{"compound": "trigonal Zn4SSe2Te", "space_group": "P3m1", "system": "(11-20) surface, t_film = 10.0 Å", "method": "r²SCAN+rVV10", "surface energy σ [J m-2]": 0.41}
{"compound": "Fe", "space_group": "Fm-3m", "system": "(001) surface, 18.7 Å film", "method": "GGA-PBEsol", "remark": "doubtful", "surface energy σ [J m-2]": 3.81, "observed": "Fe (Im-3m): mean surface energy 1.95 J/m² (in ultra high vacuum or helium)"}
{"compound": "tetragonal lanthanum oxychloride", "system": "(100) surface, t_film = 8.3 Å", "method": "PBE+D3(BJ)", "remark": "doubtful: it includes the strain energy of another functional's geometry", "surface energy σ [J m-2]": 0.84}
{"compound": "rhombohedral InGaSe3", "space_group": "R3m", "system": "sheet, 2 ML", "method": "PBE+D3(BJ)", "average distance from each atom to its closest neighbor [angstrom]": 2.507, "out-of-plane distance between the outermost atoms [angstrom]": 16.06, "mean spacing of neighbouring layers [angstrom]": 9.549}
{"compound": "RbScO2", "space_group": "R-3m", "system": "(11-20) surface, 6.4 Å film", "method": "GGA-PBE", "remark": "doubtful: it includes the strain energy of another functional's geometry", "surface energy σ [J m-2]": 0.56}
{"compound": "orthorhombic KRb3Ni2O4", "space_group": "Amm2", "method": "GGA-PBE", "volume per atom [Å³ per atom]": 23.0}
{"compound": "rhombohedral TaS2 (tantalum(IV) sulfide)", "space_group": "R-3m", "system": "sheet, 1L", "method": "r²SCAN+rVV10", "calculated bandgap energy [eV]": 0.00}
{"compound": "rhombohedral MnS (manganese(II) sulfide)", "space_group": "R-3m", "system": "point defect v_S⁰, 28-atom host supercell", "method": "HSE06", "calculated width of the largest electronic gap close to E_F [eV]": 2.081, "calculated energy gap between occupied and unoccupied states [eV]": 2.081, "total spin magnetic moment of the cell [Bohr magnetons]": 0.000, "maximum site-projected spin moment [Bohr magnetons]": 4.401}
{"compound": "Ga2TeSe", "space_group": "R3m", "system": "sheet, 1 layer", "method": "PET-OMAD-S+D3(BJ) (machine-learned potential)", "energy of cleavage [J m-2]": 0.51}
{"compound": "1T-vanadium disulfide", "system": "sheet, 1L", "method": "LDA", "vacuum work function [eV]": 5.68}
{"compound": "Mo2SSe3", "space_group": "P-6m2", "system": "neutral Se vacancy (site 2 of 3), 36-atom cell", "method": "HSE06@PBE", "calculated width of the largest electronic gap close to E_F [eV]": 0.652, "calculated energy gap between occupied and unoccupied states [eV]": 0.652}
{"compound": "monoclinic Hf3Zr3CN5", "space_group": "Cm", "system": "point defect v_Hf⁰ (site 1 of 3), 36-atom host supercell", "method": "MS2", "electronic density of states near the Fermi level (within about 0.4 eV) [states/eV per atom]": 0.276}
{"compound": "Y7InO12", "space_group": "Pm", "method": "GGA-PBEsol", "volume per atom [Å³ per atom]": 13.3}
{"compound": "monoclinic ordered ThSe1.5S1.5", "space_group": "Pm", "method": "MACE-MPA-0+D3(BJ) (machine-learned potential)", "shear modulus (VRH average) [GPa]": 12.67, "Young's modulus (Voigt–Reuss–Hill average) [GPa]": 33.23, "highest Γ-point phonon frequency of the simulation cell [cm-1]": 352.5, "ν_VRH": 0.312}
{"compound": "MnP-type nickel monosilicide", "method": "revPBE", "electronic density of states near the Fermi level (within about 0.2 eV) [states/eV per atom]": 0.257}
{"compound": "orthorhombic ordered Ga0.5Al0.5N", "space_group": "Pmn21", "system": "(100) surface, t_film = 6.3 Å", "method": "GGA-PBE", "E_vac − E_CBM [eV]": 3.63}
{"compound": "monoclinic BaSeS", "space_group": "Cc", "system": "(010) surface, t_film = 4.9 Å", "method": "PET-OMat-S (machine-learned potential)", "surface energy σ [J m-2]": 0.34}
{"compound": "calcite-type chromium(III) borate", "system": "point defect Cl_O, 16.7% Cl-doped", "method": "LDA+U", "total spin magnetic moment of the cell [Bohr magnetons]": 7, "maximum site-projected spin moment [Bohr magnetons]": 2.857}
{"compound": "WMoS4", "space_group": "Cmmm", "method": "GGA-PBE", "electronic density of states near the Fermi level (within about 0.4 eV) [states/eV per atom]": 0.610}
{"compound": "chalcopyrite magnesium silicon arsenide", "system": "point defect Mg_Si⁰, pure-element reservoirs, 32-atom supercell", "method": "GGA-PBEsol", "remark": "doubtful", "energy of formation [eV]": 1.30}
{"compound": "tetragonal SrTiO3", "space_group": "I4/mcm", "method": "r²SCAN", "remark": "doubtful", "hole effective mass m_h* harmonically averaged over directions [m0]": 1.301}
{"compound": "epsilon-dititanium nitride", "system": "(001) surface, t_film = 6.0 Å", "method": "GGA-PBE", "vacuum work function [eV]": 2.88}
{"compound": "monoclinic ordered Sb2Se1.5Te1.5", "space_group": "C2/m", "system": "(010) surface, t_film = 8.3 Å", "method": "GGA-PBEsol", "ionization energy [eV]": 4.92}
{"compound": "BP (boron phosphide)", "system": "point defect O_P in a sheet, 1 out of 16", "method": "GGA-PBEsol", "calculated energy gap between occupied and unoccupied states [eV]": 0.021}
{"compound": "trigonal ordered HgS0.5Se0.5", "space_group": "P3m1", "method": "SevenNet-l3i5 (machine-learned potential)", "frequency of the lowest Γ-point optical mode (negative values denote imaginary frequencies) [cm-1]": 22.11}
{"compound": "tetragonal KMgAs", "space_group": "P4/nmm", "method": "LDA", "volume per atom [Å³ per atom]": 25.2}
{"compound": "cubic MnPtAs", "space_group": "F-43m", "system": "(110) surface, t_film = 6.3 Å", "method": "GGA-PBEsol", "vacuum work function [eV]": 4.69}
{"compound": "Ba2SrTi3O9", "space_group": "Cm", "system": "Ta substituting for Ti (site 3 of 3), 1 in 6", "method": "GGA-PBE", "length of lattice vector a [angstrom]": 9.846, "cell parameter along the b axis [angstrom]": 5.684, "c-axis length [angstrom]": 6.958, "avg. dopant–NN distance (3 neighbors) [angstrom]": 2.009, "ΔV_atom/V_atom [%]": -0.221}
{"compound": "In4AlP4Sb", "space_group": "I-4", "method": "GGA-PBEsol", "volume per atom [Å³ per atom]": 25.7}
{"compound": "orthorhombic ZrSnS4", "space_group": "Imma", "system": "(110) surface, t_film = 7.6 Å", "method": "HSE06@PBE", "E_vac − E_CBM [eV]": 4.80}
{"compound": "tetragonal RuCoPtNi", "space_group": "P4mm", "system": "point defect Cu_Co, 12.5% Cu-doped", "method": "GGA-PBEsol", "electronic density of states near the Fermi level (within about 0.4 eV) [states/eV per atom]": 1.307, "spin polarisation of the electronic states near the Fermi level [%]": -10.07, "maximum site-projected spin moment [Bohr magnetons]": 1.052}
{"compound": "hexagonal cadmium sulphide", "system": "-0.8% biaxial strain in the (0001) plane", "method": "GGA-PBE", "length of lattice vector a [angstrom]": 4.167, "c-axis length [angstrom]": 6.883, "observed": "unstrained CdS (P63mc): a = 5.83 Å"}